Computed values

Crystal & Space group & System & Functional & Remark & Result \\
\hline
clean AlN(112̄0) slab & - & neutral Si atom on Al's site, 1.07 nm² cell & RPBE//r²SCAN+rVV10 & r2SCAN+rVV10 missed its lab check; the reference has a trapped carrier, so it depends on that one's depth & segregation energy from the fifth atomic layer to the top atomic layer (negative if favourable) -1.37 eV; segregation energy from the fifth atomic layer to the second atomic layer (negative if favourable) -0.74 eV; segregation energy from the fifth atomic layer to the third atomic layer (negative if favourable) -0.46 eV \\
gas-phase electron-impact dissociative ionization e + CFClBrI → CFClI⁺ + Br + 2e & - & - & B2GP-PLYP-D3(BJ)//ωB97X-D3(BJ) & this method's mean absolute error is over its lab check's limit & thermochemical threshold energy at 0 K 10.28 eV \\
gas-phase dissociative ionization e⁻ + tBuCOOH → tBu + HOCO⁺ + 2 e⁻ & - & parent molecule: pivalic acid & CCSD(T)//ωB97X-D3(BJ) & - & thermochemical threshold energy at 0 K 11.91 eV \\
wurtzite AlN containing 16.7 at.% yttrium relative to total cations & - & (0001) film at +1% biaxial strain, one quasi-random Al40Y8N48 cell & r²SCAN+rVV10 & the same calculation in HSE06 missed its lab check & calculated band gap (counting any defect levels) 3.8 eV \\
amorphous HfO2 with 6.7 OH per nm² & - & reaction Si(nBu)(OH)3 → C4H11O3Si* + H* (by O-H scission; Si(nBu)(OH)3 = butyltrihydroxysilane), 1.19 nm² cell & r²SCAN+rVV10 & one patch of a glass that a learned potential made; other bonds change too & Bader charge of the reacting Hf atom at the transition state 2.74 e; Bader charge of the reacting H atom at the transition state 0.67 e \\
amorphous SiOCN (hydrogen content 11 at.%, cell composition Si₄₀O₄₀N₁₈C₁₀H₁₄) & - & reaction Si-C + H2 → Si-H + H-C of one molecule with one Si-C bond, at one 1.84 Å bond picked as typical, with the attacked Si bonded to 1 O, 2 N and 1 C, and the leaving C to 2 H and 2 Si at angles of 106°, 113° and 114° to the bond & transition-state theory on r²SCAN+rVV10 & not checked against measurements; the glass is a bond-switching model; other bonds change too; no tunnelling or back reaction & log10 of the prefactor in s⁻¹ (including the zero-point term, 900 °C) 8.7 \\
bcc Mo & - & V(Mo)-Ag(Mo), in the lowest form on its migration path & RPBE & the same calculation in PBEsol missed its lab check & relaxation volume -4.3 Å³ \\
polar orthorhombic (Pca21) HfO2 with Gd on 12.5% of the cation sites, Ce on 6.25% of the cation sites and compensating vacancies on 3.12% of the O sites & - & stress-free, one quasi-random Hf26Gd4Ce2O62 cell, single domain, axis 1 the long one and 3 along the polarization as counted from fluorite & r²SCAN+rVV10 & not checked against measurements; the polar phase is strongly distorted & piezoelectric constant d33 -0.8 pm/V; piezoelectric constant d31 -0.1 pm/V; piezoelectric constant d32 -1.1 pm/V; piezoelectric constant d15 3.4 pm/V; piezoelectric constant d24 7.2 pm/V; piezoelectric constant d33,f of a clamped film (along c) -1.26 pm/V \\
α-quartz SiO2 & P3221 & Zn on Si's site, charge -1, spin 1/2, about C2 symmetry, nucleus: O with 2 Si at 1.60 to 1.62 Å, 2.59 Å from the atom with the most spin, mean of 2 alike & PBEsol on HSE06 geometries & - & isotropic ¹⁷O hyperfine coupling a -6.22 MHz; axial ¹⁷O hyperfine coupling b (A∥ = a + 2b) -2.44 MHz; quadrupole coupling eQVzz/h of ¹⁷O -4.97 MHz; net spin on the atom (in its Voronoi cell) 0.015 electrons \\
monoclinic (P21/c) Hf0.5Zr0.5O2 with Mg on 3.12% of the cation sites and compensating vacancies on 1.56% of the O sites & - & clamped to the polar phase's (111) plane at +2% biaxial strain, in its own lowest orientation, one quasi-random Zr16Hf15MgO63 cell & DFT-PBEsol & not checked against measurements & energy relative to the polar Pca21 film -18.4 meV per formula unit \\
amorphous Si3N4 with 4.3 NH2 and 4.3 NH per nm² & - & Mo(CO)6 adsorbed on a full inhibitor layer of 2,2,6,6-tetramethyl-3,5-heptanedione (enol) (bound by Hthd + NH2* → C11H19O2* + NH3; 1.7 per nm²), less one molecule per cell,, 1.16 nm² cell & optB88-vdW//r²SCAN+rVV10 & not checked against measurements; one patch of a glass that a learned potential made; the reference layer relaxed to a lower form; the slab has a lower form & molecular adsorption energy (negative if bound) -0.84 eV \\
cubic Cu & No. 225 & substitutional Mo-Cl pair (both on Cu sites), 108-site supercell, 2.44 Å apart, on lattice sites 2.53 Å apart, sharing 4 host neighbours & PBEsol on rescaled r²SCAN geometries & the same calculation in r2SCAN missed its lab check on indium's pairs in Cu and Ag & binding energy (positive if they attract) 0.114 eV \\
cleavage of the Ge–H bond in the germanium cluster model Ge(GeH₃)₂F–H by HF in aqueous solution & - & 3 further explicit waters, etchant at 1 mol/L, associative path & LC-ωPBE-D3(BJ)/SMD//B3LYP-D4 & this method missed its lab check; the change with temperature is unreliable; ωB97M-V's barriers for Ge and SiGe are far above those from measured etch rates & log10 of the Eyring rate per bond in s⁻¹ (80 °C, 1 mol/L of etchant) -7.2 \\
CF₃COOH/Si(100)-(2×1) with OH and H on opposite ends of each dimer and every OH on the same side of the row & - & coverage 0.85 per nm², intact & RPBE-D3//r²SCAN+rVV10 & not checked against measurements; at best metastable, as a reacted form is lower in r2SCAN+rVV10 & adsorption energy (negative if bound) -0.63 eV \\
reaction Ru(EtCp)(dmpd)* + O* → Ru(cyclo[C(CHCH3)CHCHCHCH])(dmpd)* + OH* on Ru(0001) & - & dmpd: 2,4-dimethylpentadienyl & rev-vdW-DF2 & this method missed its lab check; an adsorbed state has a lower form, perhaps behind a barrier; no saddle, and the path may rise further & energy of the proposed path's top above the separately adsorbed reactants 1.40 eV \\
amorphous InGaZnO₄ with 6.9 OH/nm² & - & reaction [C6H6N]* + HfCl4 → Cl* + [C6H6N]HfCl3 at a full inhibitor layer of aniline (bound by aniline + OH* → C6H6N* + H2O; 4.3 per nm²), 1.16 nm² cell & r²SCAN+rVV10 & one patch of a glass that a learned potential made; the slab has a lower form & reacting Hf-N distance at the transition state 2.97 Å; reacting Cl-Ga distance at the transition state 3.61 Å; reacting Hf-Cl distance at the transition state 2.38 Å; reacting N-Ga distance at the transition state 1.94 Å \\
Li + B system (two neutral atoms in free space) & - & lowest electronic state found, spin-unrestricted & scalar-relativistic r²SCAN & - & net number of unpaired spins (0.6 Å apart) 2; net number of unpaired spins (0.7 Å apart) 2; net number of unpaired spins (0.8 Å apart) 2; net number of unpaired spins (0.9 Å apart) 2; net number of unpaired spins (1 Å apart) 2; net number of unpaired spins (1.1 Å apart) 2 \\
gas-phase dissociation iBu → C3H6 + CH3 & - & parent molecule: isobutyl radical & PBE0-D3(BJ)//ωB97X-D3(BJ) & not checked against measurements & bond dissociation energy at 0 K 1.05 eV \\
O vacancy in amorphous In–Ga–Zn–O with a cation ratio In:Ga:Zn of 4:2:3 & - & 168-atom sample no. 1, Fermi level at the conduction band minimum, against ½O2 & DD-PBE0 & a learned potential made the glass; not checked against measurements & formation energy at the most stable site (charge 0) 2.75 eV \\
amorphous In₂O₃ with an O vacancy & - & 180-atom sample no. 6 & HISS & a learned potential made the glass; not checked against measurements; corrected for the glass's own relaxation & transition level below conduction band (+2/0, between each charge's most stable site) -0.30 eV \\
cubic CoSi₂ & No. 225 & unsupported (110) film with a thickness of 0.75 nm, made, 4 atomic layers, with 5 F atoms/nm² adsorbed in an ordered layer on the top face, 300 K, current along [1-10] & DFT-r2SCAN & not checked against measurements & ballistic conductance per width (Fermi level shifted by -0.2 eV) 5.52 G₀/nm; ballistic conductance per width (Fermi level shifted by -0.1 eV) 5.43 G₀/nm; ballistic conductance per width (Fermi level shifted by +0.1 eV) 5.56 G₀/nm; ballistic conductance per width (Fermi level shifted by +0.2 eV) 5.42 G₀/nm \\
monoclinic ZrO₂ & No. 14 & Cu(Zr) center, charge +2, spin 3/2, about C1 symmetry, nucleus: O with 2 Zr at 2.08 to 2.11 Å and 1 O at 2.28 Å, 2.73 Å from the atom with the most spin & PBEsol on HSE06 geometries & a lower, rearranged state exists; the ground state is unsure & isotropic ¹⁷O hyperfine coupling a -8.99 MHz; axial ¹⁷O hyperfine coupling b (A∥ = a + 2b) -29.3 MHz; quadrupole coupling eQVzz/h of ¹⁷O -8.58 MHz; net spin on the atom (in its Voronoi cell) 0.621 electrons \\
clean Si(001)-2x1, one subsurface C just under the site & - & reaction GeH4(g) → GeH3* + H* (dissociative adsorption) at the two atoms of one dimer (bare Si and bare Si), 2.36 nm² cell & r²SCAN+rVV10 & - & zero-point correction to the activation barrier (from the adsorbed state) -0.01 eV; zero-point correction to the transition-state energy (relative to the separated reactants) 0.00 eV; zero-point correction to the adsorption energy before reaction 0.01 eV; zero-point correction to the reaction energy (from the separated reactants to the product) 0.06 eV \\
rhombohedral Al₅Mo & No. 167 & 0.2 at.% excess Al & PBEsol + transition-state theory with r²SCAN vibrations & the same calculation in r2SCAN missed its lab check on diffusion in compounds; a lower path may exist & Arrhenius activation energy at 300 °C of the net-transport (not tracer) diffusivity of Al (along c) 1.69 eV; log10 of the net-transport (not tracer) diffusivity of Al in cm²/s at 100 °C (along c) -24.1; log10 of the net-transport (not tracer) diffusivity of Al in cm²/s at 300 °C (along c) -16.2; log10 of the net-transport (not tracer) diffusivity of Al in cm²/s at 400 °C (along c) -13.9 \\
wurtzite AlN containing 8.33 at.% lanthanum relative to total cations & - & stress-free, one quasi-random Al44La4N48 cell, uniform polarization reversal through the layered hexagonal structure & DFT-PBEsol & the same calculation in r2SCAN+rVV10 missed its lab check; real films switch at far lower fields & intrinsic coercive field from the path's steepest slope (forward) 27.8 MV/cm; intrinsic coercive field from the path's steepest slope (backward) 27.4 MV/cm \\
an interstitial O2 molecule in amorphous Ga2O3 & - & charge 0, as a triplet O2 molecule, with O bonded to no metal, and O bonded to no metal & DFT-r2SCAN & a learned potential made the glass & O-O bond length 1.207 Å; highest harmonic wavenumber of the defect's atoms, with the host held 1582 cm-1; mean Bader charge of that O -0.03 e \\
the reaction Mo((CH3)3CN)2(N(CH3)2)(NH)* → Mo((CH3)3CN)2(N(CH3)2)* + NH* on Mo/N-terminated β-Mo2N(001) & - & - & rev-vdW-DF2 & this method missed its lab check; the program warned about an electronic state & activation barrier from the adsorbed reactant 1.08 eV \\
hexagonal Ta₃AlC₂ & No. 194 & - & TASK & not checked against measurements & Fermi surface area summed over both spins 3.77 Å⁻²; mean Fermi velocity 5.17 ×10⁵ m/s; density of states at the Fermi level 0.0614 states/(eV atom) \\
electron-induced dipolar dissociation of gaseous NbCl₅ into Cl⁻ and NbCl₄⁺ & - & - & B2GP-PLYP-D3(BJ)//ωB97X-D3(BJ) & not checked against measurements & thermochemical threshold energy at 0 K 7.12 eV \\
adsorbate-free Y₂O₃(111) (bixbyite) & - & reaction Y* + 3 H(Me2amd)(g) → Y vacancy holding 3 H + Y(Me2amd)3(g) (Me2amd = N,N'-dimethylacetamidinate) at a top Y atom (originally bonded to 5 O), 1.94 nm² cell & r²SCAN+rVV10 & this method missed its lab check on which materials etch & overall reaction energy per atom removed 0.78 eV \\
gas-phase reaction TeCl(NEt2) → TeCl + NEt2 & - & - & ωB97M-V//PBE0-D3(BJ) & not checked against measurements; spin-orbit coupling is treated only roughly & bond dissociation enthalpy at 298 K 185.3 kJ/mol; Gibbs energy of reaction at 298 K and 1 bar 135 kJ/mol; Gibbs energy of reaction at 500 K and 1 bar 101 kJ/mol; Gibbs energy of reaction at 700 K and 1 bar 66 kJ/mol \\
the aqueous cleavage of the Si-H bond of SiH(GeH3)2-H (a cluster model of SiGe) by F⁻ & - & 3 further explicit waters, etchant at 1 mol/L, associative path & r²SCAN-D4/SMD//B3LYP-D4 & this method missed its lab check & Gibbs energy barrier at 25 °C (largest rise from the reactants or any minimum reached first) 104.2 kJ/mol; log10 of the Eyring rate per bond in s⁻¹ (25 °C, 1 mol/L of etchant) -5.5 \\